Calculated properties

According to harmonic transition-state theory on rev-vdW-DF2, the reaction HCOOH* → CHOH* + O* on Ru(0001) precovered with 2.9 tmm per nm² (1.02 nm² cell, tmm: trimethylenemethane) (remark: this method missed its lab check on clean surfaces' barriers; the barrier may be too high, as the path starts above the reactants' lowest state) has a log10 of the forward rate constant in s⁻¹ (200 °C) of 1.9, a log10 of the forward rate constant in s⁻¹ (300 °C) of 3.9, a log10 of the forward rate constant in s⁻¹ (400 °C) of 5.3 and a log10 of the reaction probability per collision from the gas (300 °C, if the layer doesn't block it) of -9.5.
According to HSE06 hybrid DFT, In on Al's site near the interface of amorphous Al2O3 on bixbyite In2O3(001) (1.7 Å into the amorphous Al2O3 from interface 1, at a site bonded to 4 O) (remark: one site in one model) has a net spin moment (charge state 0) of 0.00 μB, a length of the In atom's shortest bond, to O (charge state 0) of 2.026 Å and an intrinsic atomic orbital (IAO) charge of the In atom (charge state 0) of 1.30 e.
At the HSE06-D3(BJ)//r2SCAN+rVV10 level, the etch step (*Ge)(*GeH)2GeBr + Br(g) → (*GeH)2GeBr2 + *Ge• (Br• breaking the Ge-Ge back bond) on Ge(110) with one H bonded to every outermost Ge atom (A = 1.36 nm² per surface cell) (remark: not checked against measurements; without the halogen atom's spin-orbit coupling) shows a reaction energy (from the separated reactants to the product) of -1.12 eV.
According to harmonic transition-state theory on r2SCAN+rVV10//rev-vdW-DF2, the reaction Ti(CH3)Cp2* → TiCp2* + CH3* on Si/Ti-terminated Ti5Si3(0001) (remark: the same calculation in rev-vdW-DF2 missed its lab check on barriers; run without spin, with rev-vdW-DF2's change with spin added; the program warned about an electronic state; an adsorbate's ring lies on the surface, and has nearly left its metal) has a log10 of the forward rate constant in s⁻¹ (200 °C) of 6.0, a log10 of the forward rate constant in s⁻¹ (300 °C) of 7.3 and a log10 of the forward rate constant in s⁻¹ (400 °C) of 8.2.
According to r2SCAN meta-GGA, a Ga atom (neighbours O at 1.82, 1.85 and 1.86 Å; H at 1.65 Å; nearest metal Ga at 3.01 Å; 1.65 Å from the defect) at an O vacancy holding one H (charge +1; as H on metal; the missing O was bonded to 1 Ga and 2 Zn; nearest metals Ga at 1.9 Å, Zn at 1.9 Å, Zn at 2.5 Å, Ga at 3.3 Å and Zn at 3.4 Å) in amorphous In-Ga-Zn oxide (In:Ga:Zn = 1:1:2) (remark: such values missed their lab check; a learned potential made the glass) has a quadrupole coupling C_Q of ⁷¹Ga of -8.9 MHz and a field-gradient asymmetry η of 0.28.
According to r2SCAN+rVV10, tin-doped ZrO₂, monoclinic P21/c polymorph, 6.25% cation-site doping (on a (001) polar-phase template at 0% epitaxial strain, in its own energetically favored orientation, one Zr₃₀Sn₂O₆₄ quasirandom configuration) has a mean Born effective charge of Sn of 4.61 e, a mean Born effective charge of Zr of 5.29 e and a mean Born effective charge of O of -2.62 e.
According to B3LYP-D4/C-PCM, the second transition state in the aqueous cleavage of the Si-F bond of Si(OH)3-F by OH⁻ (2 further explicit waters, etchant at 1 mol/L, associative path; at this point: Si-F breaks) has a Si-F distance (bond to the leaving group) of 2.132 Å and a magnitude of the imaginary frequency of 156 cm-1.
According to HISS, fluorine incorporated in place of oxygen in the amorphous InGaZnO₄ network (O site with Ga–O = 1.81 Å, Zn–O = 2.00 Å and In–O = 2.10 Å before defect formation) (remark: a learned potential made the glass; not checked against measurements; one site in one model) has a Fermi level, counted upwards from the conduction band minimum, at which the ion takes two electrons and parts into a neutral O vacancy and a distant ion (charge +1) of 0.01 eV.